{"formula": "the reaction SiBr2Cl* → SiBrCl* + Br* on Si-terminated ZrSi2(021) (axes c < a < b)", "xc": "rev-vdW-DF2", "remark": "not checked against measurements", "reaction energy with each species adsorbed separately [eV]": -0.81}
{"formula": "3-atom Ti cluster on TiN(111) terminated by a complete F layer at the positions of the next N layer", "case": "minimum-energy geometry found, adsorbate–surface reaction allowed", "xc": "r2SCAN+rVV10", "remark": "this method missed its lab check; it reacts with the surface, and a lower structure may well be missing; an idealized termination", "binding energy per atom relative to isolated adatoms (positive = bound) [eV]": 1.28, "E_f/atom, referenced to the bulk metal [eV]": 1.07, "per-atom atomisation energy of the adsorbed cluster into gas-phase atoms, leaving the clean slab [eV]": 3.80}
{"formula": "β-Si₃N₄(0001) with mixed OH/NH termination (6.0 and 6.0 groups per nm², respectively)", "case": "MoOF4 adsorbed, A = 1.50 nm² per cell", "xc": "transition-state theory on HSE06-D3(BJ)//r2SCAN+rVV10", "remark": "not checked against measurements; includes a surface proton's move; the slab has a lower form", "Arrhenius activation energy for molecular desorption (250 °C) [eV]": 1.05, "lg(k_des/s⁻¹), molecular desorption, T = 150 °C": 4.7, "lg(k_des/s⁻¹), molecular desorption, T = 250 °C": 7.1, "lg(k_des/s⁻¹), molecular desorption, T = 350 °C": 8.7, "lg(k_des/s⁻¹), molecular desorption, T = 450 °C": 9.8}
{"formula": "the gas-phase dissociative ionization e⁻ + InMe2Cl → InMeCl⁺ + CH3 + 2 e⁻", "xc": "CCSD(T)//ωB97X-D3(BJ)", "remark": "not checked against measurements", "thermodynamic threshold energy at 0 K [eV]": 9.63}